Q: What does TM give for rhombohedral Sn2O3H2 (#148)?
A: The median of the energy distribution of optical transitions is 7.547 eV.

Q: What does SCAN give for Mg2Ga2O5 (P63/mmc)?
A: The median of the energy distribution of optical transitions is 9.959 eV.

Task: estimate the r2SCAN meta-GGA result for Sn3GeO8 (Immm) (-2.4% biaxial strain in the (001) plane, other dimensions held).
Answer: median of the energy distribution of optical transitions 10.73 eV, strain energy per atom 28.79 meV/atom and average in-plane stress (tensile positive) -17.18 GPa

Task: estimate the HSE06+BSE result for trigonal InAl5As4P2 (#156).
Answer: median of the energy distribution of optical transitions 4.457 eV

Q: What does DFT (PBEsol) give for wurtzstannite copper zinc silicon selenide?
A: The median of the energy distribution of optical transitions is 4.244 eV.

Q: What does DFT-LDA give for rhombohedral AgBiSe2 (R-3m) (at 1.5 GPa)?
A: The median of the energy distribution of optical transitions is 2.164 eV.

Q: What does r²SCAN+D3(BJ) give for tetragonal Ga5H9 (#107) (under 1 GPa pressure)?
A: The median of the energy distribution of optical transitions is 5.306 eV.

Q: What does DFT (PBEsol) give for Cd2La3YO8 (Amm2)?
A: The median of the energy distribution of optical transitions is 6.979 eV.

Q: What does HSE06+BSE give for cubic CaZrPb2O6 (#216)?
A: The median of the energy distribution of optical transitions is 6.311 eV.

Q: What does r²SCAN+D4 give for Sb2S3 (P21/m)?
A: The median of the energy distribution of optical transitions is 3.104 eV.

Q: What does HSE06+BSE give for rhombohedral LuBiC3N6 (#146) (remark: doubtful)?
A: The median of the energy distribution of optical transitions is 5.018 eV.

Q: What does rev-vdW-DF2 give for Sb4S2Se3Te (Pm)?
A: The median of the energy distribution of optical transitions is 2.135 eV.